DFT results

With r2SCAN, we obtain for Ti<sub>2</sub>VAg in P4/mmm a bulk modulus of 114 GPa.
Calculations on boron disulfide in P2<sub>1</sub>/c with r2SCAN+rVV10 yield a bulk modulus of 18 GPa.
Calculations on YInTeS in R3m with r2SCAN+rVV10 yield a bulk modulus of 32 GPa.
With r2SCAN, we obtain for Mn2GaV2Se8 in Imm2 a bulk modulus of 51 GPa.
With r2SCAN+rVV10, we obtain for C10H8MnO6 in C2/c a bulk modulus of 15 GPa.
Calculations on Sr<sub>2</sub>SbCl in I4<sub>1</sub>/amd with r2SCAN+rVV10 yield a bulk modulus of 30 GPa.
Calculations on LiMgIrO<sub>4</sub> in Imma with r2SCAN yield a bulk modulus of 104 GPa.
With r2SCAN, we obtain for Sc<sub>2</sub>As in P4/nmm a bulk modulus of 89 GPa.